* NH3 on a hydroxylated hexagonal La2O3(0001) slab with 10.0 surface OH per nm², coverage 0.83 × 10¹⁴ cm⁻², molecular state: r²SCAN+rVV10 (remark: not checked against measurements; one of several forms of this termination; the surface is metastable, as it has a lower form; a bond of the surface opens) adsorption energy E_ads (negative = exothermic) -0.69 eV
* acetone adsorbed on hydroxylated α-Al2O3(0001), with 15.3 bridging OH per nm², coverage 0.73 per nm², intact: rev-vdW-DF2//r²SCAN+rVV10 (remark: not checked against measurements) adsorption energy E_ads (negative = exothermic) -0.57 eV
* AlH2Cl adsorbed on the Al/Rh-terminated RhAl(110) surface: RPBE//rev-vdW-DF2 (remark: the same calculation in rev-vdW-DF2 missed its lab check) E_ads (negative if bound) -2.59 eV, formation energy relative to Al(s), HCl(g) and H2(g) -2.79 eV
* MoCl5 adsorbate on Mo(110): rev-vdW-DF2 (remark: this method missed its lab check; some starts fell apart, so it may be short-lived) E_ads (negative if bound) -6.33 eV, formation energy relative to Mo(s), HCl(g) and H2(g) -7.00 eV
* XeF2 adsorbed on the hydroxylated monoclinic HfO2 (-111) surface (2.3 terminal OH/nm² and 2.3 bridging OH/nm²), coverage 0.76 × 10¹⁴ cm⁻², molecular state: RPBE-D3//r²SCAN+rVV10 (remark: not checked against measurements; at best metastable, as a reacted form is lower in r2SCAN+rVV10) adsorption energy E_ads (negative = exothermic) -0.72 eV
* HF adsorbed on bare GaAs(110), coverage 0.74 per nm², intact: r²SCAN+rVV10 (remark: this method missed its lab check) adsorption energy E_ads (negative = exothermic) -0.57 eV
* CH3CN adsorbed on Ni/Si-terminated NiSi(111): optB88-vdW//rev-vdW-DF2 (remark: the same calculation in rev-vdW-DF2 missed its lab check) E_ads (negative if bound) -1.83 eV, formation energy E_f with respect to gaseous CH4, NH3 and H2 1.47 eV
* Hf(OEt)4 adsorbed on TiN(111), with a full layer of O in the places of the next N, coverage 0.68 per nm², intact: rev-vdW-DF2 (remark: not checked against measurements; an idealized termination; counts from the monomer, though the vapour can be largely dimers; at best metastable, as a reacted form is lower in r2SCAN+rVV10; a bond of the surface opens) adsorption energy E_ads (negative = exothermic) -1.66 eV
* Co(iPr-amd)2 adsorbed on Si-terminated CoSi2(111) precovered with 5.4 Cl per nm², 1.49 nm² cell, iPr-amd: N,N'-diisopropylacetamidinate: rev-vdW-DF2 (remark: this method missed its lab check on clean surfaces; includes a transfer of charge that depends on the cell, and is probably overstated) E_ads (negative if bound) -2.14 eV
* MeSO3H adsorbed on α-cristobalite SiO2(101) with 2.4 OSiMe3 and 2.4 OH per nm², coverage 0.61 × 10¹⁴ cm⁻², molecular state: HSE06-D3//r²SCAN+rVV10 (remark: not checked against measurements; distant slab atoms move, so it may depend on the cell's size; one of several forms of this termination) adsorption energy E_ads (negative = exothermic) -0.85 eV
* IrF5 adsorbed on Si-terminated IrSi(011) (axes b < a < c): r²SCAN+rVV10//rev-vdW-DF2 (remark: the same calculation in rev-vdW-DF2 missed its lab check; some starts fell apart, so it may be short-lived) E_ads (negative if bound) -6.37 eV, formation energy relative to Ir(s), HF(g) and H2(g) -0.05 eV
* HF adsorbed on θ-TaN(0001) whose next N layer is fully replaced by NH, coverage 1.12 × 10¹⁴ cm⁻², molecular state: vdW-DF2 (remark: not checked against measurements; an idealized termination) adsorption energy E_ads (negative = exothermic) -0.32 eV